Calculated properties

SrCl2, (010) film, about 13 Å thick / HSE06 / ionisation energy: 8.50 eV
gamma-CuBr (F-43m), (110) surface, 7.9 Å film / PBEsol (remark: doubtful: the cells may differ in a second way, such as a distortion that only some of them made, so their differences needn't come from the stated change) / ionisation energy: 5.33 eV
ordered Sn₀.₁₂₅Si₀.₃₇₅Ge₀.₅ (P-43m, no. 215) / PW91 / cell volume per atom: 24.3 Å^3/atom
titanium dioxide (anatase), under +2.4% of biaxial strain in the (001) plane / PBE / lattice constant a: 3.894 Å / unit-cell edge length c: 9.387 Å; vs experiment: unstrained TiO2 (anatase, I41/amd): a = 3.79, c = 9.51 Å
Pd₆SiGe₂ (P-6, no. 174) / MACE-MPA-0 (machine-learned potential) / cell volume per atom: 15.2 Å^3/atom
delafossite LaCuO₂, (11-20) slab, 7.7 Å film / HSE06 / EA: 1.34 eV
Pb2SSe (R-3m), neutral S-on-Pb antisite, 28-atom cell, from the pure elements / r2SCAN (remark: doubtful: it includes the strain energy of another functional's geometry) / formation energy: 2.73 eV
ordered Mg₀.₇₅Zn₀.₂₅S (Cmmm, no. 65) / BLYP+D3 (remark: doubtful) / hole effective mass (harmonic mean over directions): 0.800 m₀
Zn₂Al₅ (C2/m, no. 12), In incorporated on the Zn sublattice (In_Zn), under +1.5% of biaxial strain in the (001) plane ({311} on the underlying cubic axes), 1 in 10 / PBE (remark: doubtful) / substitution energy E_sub: 0.44 eV
ordered Sn₀.₂₅Si₀.₇₅C (P-43m, no. 215) / GW (G0W0@PBE) / theoretical band gap: 2.34 eV
Mg₅ZnO₆ (Cmmm, no. 65) / r2SCAN / heat of formation: -2.80 eV/atom
ordered In₀.₂₅Al₀.₇₅P₀.₂₅As₀.₇₅ (Pm, no. 6) / PET-OMAD-S (machine-learned potential) / largest normal-mode wavenumber at the simulation cell's Brillouin-zone center: 409.9 cm-1
HfSnS₄ (Imma, no. 74), (110) slab, 5.1 Å film / optB88-vdW / EA: 4.97 eV
Al₂NP (R3m, no. 160) / SevenNet-l3i5+D3(BJ) (machine-learned potential) / single-crystal elastic constant C44: 26.05 GPa / Poisson's ratio (Voigt–Reuss–Hill average): 0.354 / HV (empirical estimate): 5.398 GPa
hafnium oxide (HfO₂), (001) surface slab, about 8 Å thick, with Zr for the outermost Hf / PBE / average nearest-neighbor distance ⟨dNN⟩: 2.018 Å / thickness excluding van der Waals radii: 6.386 Å / dNN between a substituted site and the rest of the film: 1.975 Å
ZrSnS2Se2 (Pm), sheet, 1 layer / PBEsol (remark: doubtful) / E_vac − EF: 5.92 eV
Li₄Mg₂AuGa (R3m, no. 160), (11-20) slab, 11.5 Å film / SevenNet-l3i5 (machine-learned potential) / surface energy γ: 0.49 J/m²
Ru (Fm-3m), neutral Ru vacancy, 27-atom cell, from the pure elements / AM05 (remark: doubtful: it includes the strain energy of another functional's geometry) / formation energy: 2.82 eV
VTaC₂ (R-3m, no. 166) / LDA / density of states within about 0.4 eV of the Fermi energy: 0.410 states/eV per atom
MgBe₂As₂ (P-3m1, no. 164), neutral Be vacancy defect (Vac_Be), 45-atom cell, from the pure elements / PET-OMat-S (machine-learned potential) / formation energy: 0.97 eV
ordered Sc₀.₅Al₀.₅N (R-3m, no. 166), (10-10) slab, 5.3 Å film / HSE06 / theoretical band gap: 1.18 eV
Sn₃S₄Se₂ (C2/m, no. 12) / rVV10 (remark: doubtful) / hole effective mass (harmonic mean over directions): 0.599 m₀
hcp manganese, (0001) slab, 12.0 Å film / LDA (remark: doubtful) / surface energy γ: 3.40 J/m²
CsCdIBr₂ (P4/mmm, no. 123) / r2SCAN (remark: doubtful: the cell and its end members may not have kept one structure) / mixing energy relative to CsCdBr₃ and CsCdI₃ in the Pm-3m structure: 10.49 meV/atom
ordered Ga₀.₅Al₀.₅N (P3m1, no. 156), (11-20) slab, 9.4 Å film / PBEsol / ionisation energy: 5.87 eV
Heusler FeCo₂Ge (Fm-3m, no. 225) / SCAN (remark: doubtful) / density of states within about 0.4 eV of the Fermi energy: 0.242 states/eV per atom / spin polarization around the Fermi energy: 23.84 %
GaAlAsSb (P3m1), (11-20) surface, 8.4 Å film / LDA (remark: doubtful: it includes the strain energy of another functional's geometry) / surface energy γ: 0.58 J/m²
InI (Cmcm), (001) surface, 7.0 Å film / BLYP (remark: doubtful: it includes the strain energy of another functional's geometry) / surface energy γ: -0.02 J/m²
Si4CGe3 (Pm), neutral C vacancy (site 2 of 2), 32-atom cell / PBE (remark: doubtful) / total spin magnetic moment of the cell: 0.147 μB / maximum spin magnetic moment on a single atom: 0.025 μB
Ga₃AlN₃P (Cm, no. 8), (010) slab, 5.0 Å film / r2SCAN+rVV10 / surface energy γ: 1.35 J/m²
MgAg (R-3m, no. 166) / EAM (force field) (remark: doubtful: it relaxed to a cell whose proportions differ from the given one's by over 8%) / single-crystal elastic constant C44: 15.32 GPa / Poisson's ratio (Voigt–Reuss–Hill average): 0.363 / polycrystalline longitudinal sound velocity: 4.002 km/s / transverse sound velocity vt of the polycrystalline aggregate: 1.858 km/s / Debye temperature from elastic constants: 231.6 K
MoSi2-type Au₂Al (I4/mmm, no. 139), (001) slab, 8.8 Å film / PBEsol / average nearest-neighbor distance ⟨dNN⟩: 2.715 Å / film thickness t from the outermost nuclear positions: 7.167 Å / minimum nearest-neighbour distance: 2.675 Å